Calculated properties

When a 2D sheet of ordered PbS0.5Se0.5 is calculated with r2SCAN meta-GGA (remark: doubtful), the mean electron mass is 0.14 m_e.